Computed values

r²SCAN run on Hf2ZrNiCu2Ga3 (Amm2) finished: Re εr at 633 nm wavelength = 2.3, imaginary part of the dielectric function at 633 nm = 21